Calculated properties

rev-vdW-DF2 run on the reaction Mo(CO)2(NO)* → Mo(CO)(NO)* + CO* on Mo(111) (remark: further bonds break past the saddle) finished: breaking Mo-C bond distance at the TS = 2.60 Å, magnitude of the imaginary vibrational wavenumber at the saddle point, slab kept rigid = 39 1/cm, Bader charge on the adsorbate in the transition state (net) = -2.60 e, ZPE correction to the forward barrier = -0.01 eV